Computed values

1. AuO(110) surface (I41/a), 12.0 Å thick: r²SCAN+SOC calculated band gap 0.00 eV
2. VW2 (I4/mmm), Mn substituting for vanadium, site fraction 1/9: BEEF-vdW density of states within about 0.4 eV of the Fermi level 0.495 states/eV per atom
3. NbV2Ga2 (C2/m), neutral vanadium monovacancy, 30 atoms per supercell, pure elements as reference: PET-OMat-S (machine-learned potential) formation energy 2.13 eV
4. Mg2GeO4 (Pbam): HISS calculated smallest direct gap 6.542 eV, hole mass (harmonic mean over directions) 1.656 m_e; vs measured: Mg2GeO4 (spinel, Fd-3m): optical gap 5.1 eV (film, spectroscopic ellipsometry)